Calculated properties

We ran r2SCAN+rVV10 on interstitially incorporated O close to where an amorphous HfO$_{2}$ film meets a single layer of WS$_{2}$ (0.1 Å into the monolayer WS2 from interface 1, bonded to 1 S at charge 0, bonded to 1 H + 1 Hf at charge -2) (remark: one site in one model; a metastable level in HSE06; the defect moves or rebonds away from this site; the same calculation in HSE06 missed its lab check) and found that its E$_{t}$ − E$_{V}$ (-1/-2, ML WS$_{2}$) is 0.00 eV.